Computed values

Fe2NiSr3O9 [P-3m1] by r2SCAN+U => log moment slope with log volume 0.67, hydrostatic bulk modulus 147 GPa
AlLiRb2Cl6 [Fm-3m] by r2SCAN+rVV10 => distance to the next valence band 0.00 eV
RuLa2Ge2 [C2/m] by r2SCAN meta-GGA => magnetic moment 0.09 μB/atom
VTl2Br5 [Cmcm] by r2SCAN+U+rVV10 => largest spin moment within a sphere 1.86 μB, best other order less best altermagnet -1.3 meV per magnetic atom
Y2ScCu3Ga4 [P-4m2] by r2SCAN meta-GGA => unscreened plasma energy of free electrons 4.08 eV, least unscreened plasma energy over polarisations 1.92 eV, lowest plasmon 13.88 eV, plasmonic quality −ε1/ε2 at 633 nm 0.35, sunlight absorbed by an opaque piece 39 %, daylight through a 10 nm film 30 %
C7H5N3O2 [P-1] by r2SCAN+rVV10 => mean Bader basin volume (C) 9.4 Å³, mean Bader basin volume (H) 5.3 Å³, mean Bader basin volume (O) 16.3 Å³, mean Bader basin volume (N) 14.2 Å³
C10H13ClN2O4 [P2_1] by r2SCAN+rVV10 => electron effective mass 11.00 m_e
AgNa2AsSe4 [I-4] by r2SCAN+rVV10 => hole mass (in the ab plane) 1.3 m_e, hole mass (along c) 3.7 m_e
VIn2Br5 [Fmm2] by r2SCAN+U+rVV10 => magnetic moment 0.00 μB/atom
Zn3Sr4Si5 [P-6m2] by r2SCAN meta-GGA => interband ε2 (3 eV) 13, interband ε2 (5 eV) 6.6
CuCoLa2Ge4 [Amm2] by r2SCAN meta-GGA => magnetic moment 0.00 μB/atom
FeCe2O5 [Pnma] by r2SCAN+U => formation energy -3.13 eV/atom
Zn2AgMg5 [I4/mcm] by r2SCAN meta-GGA => unscreened plasma energy of free electrons 5.31 eV, least unscreened plasma energy over polarisations 5.22 eV, lowest plasmon 10.98 eV, plasmonic quality −ε1/ε2 at 633 nm 2.1, sunlight absorbed by an opaque piece 14 %, daylight through a 10 nm film 22 %
Sn3Zn3Ba [R-3m] by r2SCAN meta-GGA => unscreened plasma energy of free electrons 2.28 eV, least unscreened plasma energy over polarisations 1.43 eV, lowest plasmon 11.53 eV, sunlight absorbed by an opaque piece 42 %, daylight through a 10 nm film 22 %, width of hyperbolic range 0.00 eV
C12H12CdN12 [P-1] by r2SCAN+rVV10 shifted to the HSE06 gap => refractive index at 589 nm (at 46° from a) 1.52, refractive index at 589 nm (at 9° from c) 1.65, refractive index at 589 nm (at 20° from b) 1.93
Sn2AuAgLa2 [P3m1] by r2SCAN meta-GGA => electrons per atom (filled shells, Au 5d) 9.6, band centre from the Fermi level (filled shells, Au 5d) -5.16 eV, electrons per atom (filled shells, Sn 5s) 1.4, band centre from the Fermi level (filled shells, Sn 5s) -7.78 eV, electrons per atom (filled shells, Sn 5p) 3.1, band centre from the Fermi level (filled shells, Sn 5p) -2.41 eV
Pt4PdY2Si3 [P-4m2] by r2SCAN meta-GGA => calculated band gap 0.00 eV
Zn3NiSc [Pm-3m] by r2SCAN meta-GGA => formation energy -0.35 eV/atom
C6H4N4O2Zn [P2_12_12_1] by r2SCAN+rVV10 shifted to the HSE06 gap => onset of direct absorption at 1 per μm 4.38 eV, calculated onset above band gap 0.09 eV, onset of direct absorption at 10 per μm 4.57 eV, direct absorption at 589 nm 0.00 per μm, efficiency of an ideal solar cell 0.5 μm thick by direct absorption 0.0 %
InCuTi4N2 [P-6m2] by r2SCAN meta-GGA => interband ε2 (0.5 eV) 36, interband ε2 (0.75 eV) 42, interband ε2 (1 eV) 47, interband ε2 (1.25 eV) 32, interband ε2 (1.5 eV) 24, interband ε2 (2 eV) 19
K3In2RhO6 [C2/m] by r2SCAN meta-GGA => formation energy -1.62 eV/atom
In4Pd2LaBa [Amm2] by r2SCAN meta-GGA => formation energy -0.70 eV/atom
Ti2TaSn [P4/mmm] by r2SCAN meta-GGA => formation energy -0.27 eV/atom
calcium zirconate [Cmcm] by r2SCAN meta-GGA => hole mass (along c) 0.61 m_e, hole mass (along a) 1.6 m_e, hole mass (along b) 3.7 m_e
RhMgF6 [R-3] by r2SCAN meta-GGA => electron density of states mass 4.0 m_e, effective density of conduction states at 300 K 2e+20 per cm³, distance to the next conduction band of its spin 2.61 eV, distance to the conduction bottom of the other spin 2.26 eV, hole mass 11 m_e, hole density of states mass 16 m_e
Cs2CmF6 [P-3m1] by r2SCAN meta-GGA => calculated band gap 0.66 eV
Ga2CuTlBr8 [P-3] by r2SCAN+rVV10 => calculated least direct gap with spin-orbit coupling 1.82 eV
Li3BiO4 [P42/mnm] by r2SCAN shifted to the HSE06 gap => refractive index at long wavelengths 2.07, electronic permittivity 4.28, refractive index at 589 nm 2.18, birefringence at long wavelengths 0.028, birefringence at 589 nm 0.034, Abbe number 11
La3Rh2Zn [P4/mmm] by r2SCAN meta-GGA => mean Bader charge (La) 1.29 e, mean Bader charge (Rh) -1.47 e, mean Bader charge (Zn) -0.93 e
Y8CoAl3 [P63mc] by r2SCAN meta-GGA => bulk modulus 55 GPa
AgLaCa [I4mm] by r2SCAN meta-GGA => mean Bader basin volume (Ca) 18.6 Å³, mean Bader basin volume (La) 39.1 Å³, mean Bader basin volume (Ag) 37.0 Å³
Zn3Ni5 [Cmmm] by r2SCAN meta-GGA => elastic constant (C11) 205 GPa, elastic constant (C12) 168 GPa, elastic constant (C13) 166 GPa, elastic constant (C22) 243 GPa, elastic constant (C23) 131 GPa, elastic constant (C33) 247 GPa